Calculated properties

| crystal | system | theory | remark | result |
|---|---|---|---|---|
| (110) silicon with a SiO₂ overlayer | Si dangling bond (backed by three Si, a centre of the Pb family) near the interface, 0.8 angstroms inside the silicon from interface 2 | HSE06 | one site in one model; this method failed its lab check | vertical CTL (+1 → 0) referenced to the Si VBM 0.38 eV; structural relaxation energy after vertical charging, q = +1 to q = 0 0.22 eV; vertical CTL (0 → +1) referenced to the Si VBM -0.08 eV; structural relaxation energy after vertical charging, q = 0 to q = +1 0.24 eV; ΔQ between the relaxed geometries of charge states +1 and 0 2.1 amu^½ Å |
| unsaturated bond on a Si atom bonded to three other Si atoms, close to the interface of Al₂O₃ on Si(001) | 0.6 Å deep in Si, interface 2, bottom Si(001)/Al₂O₃ interface | HSE06 | one site in one model; this method failed its lab check | vertical CTL (0 → -1) referenced to the Si VBM 1.15 eV; structural relaxation energy after vertical charging, q = 0 to q = -1 0.39 eV; vertical CTL (-1 → 0) referenced to the Si VBM 0.27 eV; structural relaxation energy after vertical charging, q = -1 to q = 0 0.49 eV; ΔQ between the relaxed geometries of charge states 0 and -1 3.2 amu^½ Å |
| single Si vacancy in the near-interface region of Si₃N₄ on (001)-oriented Si | site with 4 bonded Si neighbours, 3.8 Å into Si from interface 2 | HSE06 | one site in one model; one charge is only metastable; includes a wider rearrangement of the stack; this method missed its lab check | vertical CTL (-1 → -2) referenced to the Si VBM 1.38 eV; structural relaxation energy after vertical charging, q = -1 to q = -2 0.11 eV; vertical CTL (-2 → -1) referenced to the Si VBM 1.11 eV; structural relaxation energy after vertical charging, q = -2 to q = -1 0.16 eV; ΔQ between the relaxed geometries of charge states -1 and -2 1.6 amu^½ Å |
| Si dangling bond (Si_2O≡Si•) near the interface of the HfO₂/SiO₂ stack with Si(001) (model 2) | in the silicon, 0.6 Å away from interface 1 with SiO₂, top (001) face | HSE06 | one site in one model; this method failed its lab check | vertical CTL (+1 → 0) referenced to the Si VBM 0.75 eV; structural relaxation energy after vertical charging, q = +1 to q = 0 0.50 eV; ΔQ between the relaxed geometries of charge states +1 and 0 3.7 amu^½ Å |
| a Si vacancy near the interface of HfO2 on Si(001) | 4.6 Å into the Si from interface 1, the upper (001) face of Si against HfO2, at a site bonded to 4 Si | HSE06 | one site in one model; one charge is only metastable; the defect moves or rebonds away from this site; not converged with the cell's size; this method missed its lab check | vertical CTL (-1 → -2) referenced to the Si VBM 1.46 eV; structural relaxation energy after vertical charging, q = -1 to q = -2 0.24 eV; vertical CTL (-2 → -1) referenced to the Si VBM 0.98 eV; structural relaxation energy after vertical charging, q = -2 to q = -1 0.24 eV; ΔQ between the relaxed geometries of charge states -1 and -2 2.9 amu^½ Å |
| (001) silicon with a Si₂N₂O overlayer | Si dangling bond (backed by three Si, a centre of the Pb family) near the interface, 0.9 angstroms inside the silicon from interface 1 | HSE06 | one site in one model; this method failed its lab check | vertical CTL (0 → -1) referenced to the Si VBM 1.35 eV; structural relaxation energy after vertical charging, q = 0 to q = -1 0.25 eV; vertical CTL (-1 → 0) referenced to the Si VBM 0.68 eV; structural relaxation energy after vertical charging, q = -1 to q = 0 0.42 eV; ΔQ between the relaxed geometries of charge states 0 and -1 2.5 amu^½ Å |
| single Si vacancy in the near-interface region of Si₄O₅N₂ on (001)-oriented Si | site with 4 bonded Si neighbours, 5.0 Å into Si from interface 2 | HSE06 | one site in one model; the defect moves or rebonds away from this site; a nearby site is lower; a lower state of another sort isn't counted; this method missed its lab check; includes rebonding | vertical CTL (0 → -1) referenced to the Si VBM 1.34 eV; vertical CTL (-1 → 0) referenced to the Si VBM 1.05 eV; ΔQ between the relaxed geometries of charge states 0 and -1 13.0 amu^½ Å |